Cd2HgZn2Te5 (Cm) was studied in PW91 (remark: doubtful: it includes the strain energy of another functional's geometry), where its energy of mixing from Cd3Zn2Te5 and Hg3Zn2Te5 in the Imm2 structure equals 0.698 meV/atom.